Computed values

According to r2SCAN+rVV10, KCu₆S₂ (I4/mmm) has a theoretical density of 5.86 g/cc, an E_hull (compound itself excluded from the hull) of 9 meV atom⁻¹, a cohesive energy of the solid of 3.92 eV atom⁻¹ and a Fermi-level density of states of 0.16 per eV per atom.

According to HSE, KBeBr₃ (Immm) has a theoretical VBM–CBM gap of 5.5 eV.

According to r²SCAN, NaLi₂As (Imm2) has a net spin moment of 0.0 μB/atom.

According to rev-vdW-DF2, Na₃HS (Pm-3m) has a mean atomic volume of 17 Å³ per atom.

At the GGA-PBEsol level, Sc2AlO3(BO3) (P21/m) shows a theoretical density of 3.33 g/cc.

At the optB86b-vdW level, Ge₂BrCl₃ (Pc) shows a theoretical density of 3.31 g/cc and an E_hull (compound itself excluded from the hull) of 10 meV atom⁻¹.

At the r²SCAN level, Li₂Pb₂Te₃ (R-3m) shows a theoretical density of 6.39 g/cc, an E_hull (compound itself excluded from the hull) of 18 meV atom⁻¹ and a cohesive energy of the solid of 3.01 eV atom⁻¹.

According to r2SCAN+rVV10, Ca₃Pd₂H₇ (Immm) has a mean atomic volume of 11 Å³ per atom.

According to r²SCAN, OsO₂Cl (Cmcm) has a mean atomic volume of 17 Å³ per atom.

According to r2SCAN+rVV10, for the best-conducting or the mean polarisation, Ba₄PtHg₃ (P4/mmm) has a lowest plasmon excitation energy (polarization-averaged or polarized along the best-conducting direction) of 7.08 eV.

At the PBEsol, Reuss's bound at 300 K level, TbNiPdP₂ (I-4m2) shows a Reuss-averaged bulk modulus at 300 K (PBEsol) of 146.6 GPa.

According to r2SCAN+rVV10, Ba₄CdZnAs₄ (I222) has an electron effective mass m* of 0.62 mₑ.

According to r²SCAN, Sn₂IF₃ (C222₁) has a theoretical density of 4.98 g/cc, an E_hull (compound itself excluded from the hull) of -7 meV atom⁻¹ and a cohesive energy of the solid of 3.68 eV atom⁻¹.

According to HSE, Li2CaSiO4 (Pmc21) has a theoretical minimum vertical gap between the valence and conduction bands of 7.16 eV.

At the r2SCAN+rVV10 level, CeCl₂F₆ (Immm) shows an E_form of -2.3 eV atom⁻¹.

According to r²SCAN, a (101)-oriented surface of NbNiB₂ (Pnma) (spin polarization neglected) has an E_vac − EF of 4.4 eV.

According to r²SCAN, KPt₅(CN)₁₁ (P1) has a mean atomic volume of 18 Å³ per atom.

According to Boltzmann equation in PET-MAD, on a structure that the potential relaxed and DFT didn't, CaI₂ (Fd-3m) (temperature: 300) has an average lattice thermal conductivity at 300 K from the Boltzmann transport equation with a machine-learned potential of 1.22 W/(m K), a lattice thermal conductivity along the most conductive direction at 300 K from the Boltzmann transport equation with a machine-learned potential of 1.22 W/(m K), a κL along the lowest-κ direction at 300 K (MLIP, BTE) of 1.22 W/(m K), a lattice thermal conductivity anisotropy ratio κ_max/κ_min at 300 K (BTE, machine-learned potential) of 1.00, a directionally averaged lattice thermal conductivity κL of the isotopically pure crystal at 300 K from the phonon BTE with an ML potential of 1.22 W/(m K) and an average fractional linewidth Γ/ω at T = 300 K from the phonon BTE with an ML potential of 2.0 %.

According to r2SCAN+rVV10, RbPtTl₄Te₂ (P4/mmm) has a net spin moment of 0.0 μB/atom.

At the r2SCAN+rVV10 level, CsGeF₃ (R3m) shows a theoretical density of 4.29 g/cc and a cohesive energy of the solid of 4.15 eV atom⁻¹.

At the r²SCAN level, alpha-MoSi₂ (I4/mmm) shows a theoretical density of 6.30 g/cc, a cohesive energy of the solid of 5.46 eV atom⁻¹ and a Fermi-level density of states of 0.07 per eV per atom. In experiments on it, the density is 6.3 g/cm³ (theoretical (full) density).

According to GGA-PBE, Li₄PdPt (P6/mmm) has a net spin moment of 0.0 μB/atom.

According to r2SCAN, for the best-conducting or the mean polarisation, Li₂PtBi (F-43m) has a lowest plasmon excitation energy (polarization-averaged or polarized along the best-conducting direction) of 12.83 eV.

At the isotropic Eliashberg theory in r2SCAN level, Pd2CuH2 (I4/mmm) shows a superconducting Tc within the isotropic approximation to Eliashberg theory of 4.6 K.

At the r2SCAN+rVV10 level, RbSnBr₃ (Pmc2₁) shows an electron density-of-states effective mass of 0.52 mₑ, an electron effective mass in the lightest direction of 0.09 mₑ, a heaviest principal electron mass of 1.59 mₑ, an interband spacing to the next-higher band at the electron band edge of 0.45 eV, a m*_DOS,h of 0.31 mₑ and a lowest hole effective mass in any crystal direction of 0.14 mₑ.

According to a fit to the RPA's screening (on r2SCAN's bands), demicheleite-(Cl) (BiSCl) has a screening wave vector of 1.23 Å⁻¹.

At the r²SCAN level, Sc₂Zr₄Ru₃Pd₃ (P-3m1) shows an E_form of -0.7 eV atom⁻¹.

According to r2SCAN+rVV10, AgNO₃ (R3c) has a theoretical density of 4.70 g/cc and a cohesive energy of the solid of 3.64 eV atom⁻¹. When AgNO3 (orthorhombic, Pbca) is measured, the density is 4352 kg/m³, or 4.352 g/cm³ (293 K).

At the r²SCAN level, PtCu3 (Pm-3m) shows a width of the hyperbolic energy window of 0.00 eV, a C* (CIE L*C*h) of 5, a lightness L* of 83, an a* (CIE 1976 L*a*b*) of 1, a CIELAB yellow-blue coordinate b* of 5 and a minimum plasma energy over polarizations of 6.82 eV.

At the r²SCAN level, KYCu₂O₄ (P4/mmm) shows a net spin moment of 0.0 μB/atom.

At the r²SCAN level, Hg₄In₄Pb₉ (I4/m) shows a net spin moment of 0.0 μB/atom.

According to r²SCAN, CaMgCd (Amm2) has a fraction of incident solar radiation absorbed by a flat surface of 26 %, a −ε′/ε″ (633 nm) of 1.41, a reflectance R at λ = 633 nm of 77 %, a light transmittance τv of a layer of thickness 10 nm under daylight illumination of 37 %, an absolute reflectance anisotropy between polarizations at 633 nm of 4 points and a second-largest principal plasma energy ħω_p as a fraction of the largest of 0.97.